Within DFT-LDA, PbS4SnZn2 in R3m is found to have a cell volume per atom of 19.7 Å3/atom.

Within DFT (PBEsol), CsF6KSe in P312 (remark: doubtful) is found to have a harmonic mean of the directional hole effective masses of 4.138 mₑ.

Al2C2MoNb3 in P3m1 was studied in PET-OMat-S (machine-learned potential), where its polycrystalline shear modulus in the Voigt-Reuss-Hill approximation equals 100.9 GPa, its modulus of elasticity (Hill average) equals 251.9 GPa, its C11 equals 286.7 GPa, its C12 equals 79.63 GPa, its C13 equals 124.2 GPa and its C33 equals 271.3 GPa.

Al12CoPt3 in P4/mmm (ε_biax = -0.75% in the (001) plane) was studied in MS1, where its cell volume per atom equals 14.4 Å3/atom.

Within DFT (PBEsol), Li4OBr2 in I4/mmm (+2% biaxial strain in the (110) plane, other dimensions held) is found to have an electron band mass of 0.41 mₑ.

B4Mo in Immm was studied in PET-OMat-S (machine-learned potential) (remark: without LO-TO splitting), where its ω_max(Γ) equals 824 cm-1.

Within r2SCAN meta-GGA, RuBi2O6 in C2/m (+1.6% biaxial strain in the (100) plane, other dimensions held) is found to have an average distance from each atom to its closest neighbor of 2.061 Å, a minimum first-shell distance around Bi of 2.317 Å and a largest Bi–ligand distance in the first coordination shell of 2.748 Å.

La5Se4Y in I4/m was studied in r2SCAN meta-GGA, where its computed VBM–CBM gap equals 0.00 eV.